First-principles data

Task: estimate the optB88-vdW//rev-vdW-DF2 result for Ru(Me-amd)2(CO)2 adsorbed on Ru(10-15) precovered with 5.9 CO per nm² (1.69 nm² cell, Me-amd: N,N'-dimethylacetamidinate) (remark: the same calculation in rev-vdW-DF2 missed its lab check on clean surfaces; an adsorbed state may be short-lived).
Answer: change in adsorption energy from the clean surface (positive if weaker) 0.60 eV

Q: What does rev-vdW-DF2 give for an ordered monolayer of the carboxylic acid C11H5F17O2 (R-COOH → RCOO* + ½ H2, R = 1H,1H,2H,2H-perfluorodecyl) on bare W(110) substrate (2.36 molecules per nm², 1 per cell) (remark: this kind of calculation missed its lab check)?
A: The monolayer thickness (from the uncoated surface's top atom to the molecules', not counting H) is 11.5 Å.

Q: What does RPBE//r2SCAN+rVV10 give for the reaction H2 → H* + H* (dissociative adsorption) on adsorbate-free Mo(110) (1.12 nm² cell) (remark: r2SCAN+rVV10 missed its lab check on barriers)?
A: The activation barrier (from the adsorbed state) is 0.06 eV, the transition-state energy (relative to the separated reactants) is -0.14 eV and the reverse barrier is 1.02 eV.

Task: estimate the r2SCAN+rVV10 result for the ligand transfer F* + SiCl4 → Cl* + SiFCl3, which hands Cl to a top Hf atom (originally bonded to 5 F and 3 O; already with 2 Cl in place of as many F; already 2.8 Å from its original site) on surface-fluorinated monoclinic HfO2(-111) (F coverage: 18.3 atoms/nm²) (1.31 nm² cell) (remark: the starting surface has a lower form; the surface is metastable, as it has a lower form).
Answer: Cl-Hf distance at the transition state (a bond that the reaction forms) 2.53 Å, Si-F distance at the transition state (a bond that the reaction forms) 1.70 Å, Si-Cl distance at the transition state (a bond that the reaction breaks) 2.41 Å, F-Hf distance at the transition state (a bond that the reaction breaks, shorter of two) 2.30 Å, F-Hf distance at the transition state (a bond that the reaction breaks, longer of two) 3.90 Å and lower bound on the transition state's imaginary frequency 51 cm-1

Q: What does scalar-relativistic r2SCAN give for an isolated pair of neutral Rb and Tc atoms (lowest electronic state found)?
A: The energy of the next electron configuration found above the lowest (1.5 Å apart) is 0.03 eV, the energy of the next electron configuration found above the lowest (1.6 Å apart) is 0.04 eV, the energy of the next electron configuration found above the lowest (1.8 Å apart) is 0.36 eV, the energy of the next electron configuration found above the lowest (2 Å apart) is 0.27 eV, the energy of the next electron configuration found above the lowest (2.2 Å apart) is 0.03 eV and the energy of the next electron configuration found above the lowest (2.4 Å apart) is 0.15 eV.

Task: estimate the r2SCAN ΔSCF on r2SCAN+rVV10 geometries result for a surface Ti atom (bonded to 8 Si, and to O of the adsorbate; 0.1 Å above the adsorbate-free surface's top heavy atom; one of 2 alike) beside reacted MoO2Cl2 (split into ClMoO2 (on Si and Ti) and Cl (on Ti)) on bare C54-TiSi2(001) (coverage 0.64 per nm²) (remark: its lab check passed, but had no case like this; the thin slab distorts; the surface is metastable, as it has a lower form; other products may be lower).
Answer: core-level Ti 2p3/2 binding-energy shift (relative to the substrate's own line) 0.86 eV, initial-state part of the Ti 2p3/2 shift (relative to the substrate's own line) 1.04 eV and final-state (screening) part of the Ti 2p3/2 shift (relative to the substrate's own line) -0.18 eV

Task: estimate the ωB97M-V//r2SCAN+rVV10 result for C2H4 adsorbed on Si0.5Ge0.5(100)-(2×1), with one Cl on each dimer atom (coverage 0.82 per nm², intact) (remark: not checked against measurements; one random arrangement of the alloy; at best metastable, as a reacted form is lower in r2SCAN+rVV10).
Answer: adsorption energy (negative if bound) -0.18 eV

Task: estimate the PBEsol result for wurtzite ZnO with 50% Mg on the cation sublattice ((0001) film at +3% biaxial strain, one quasi-random Zn24Mg24O48 cell) (remark: not checked against measurements).
Answer: longitudinal sound speed along c at open circuit 6.02 km/s